Simulation summary

Rh3Te2 [Cmcm], (100) surface, 3.7 Å film
functional: PBE
WF: 4.43 eV

PtPdSi2 [P21/m], (010) surface, 3.6 Å film
functional: PBEsol
WF: 4.92 eV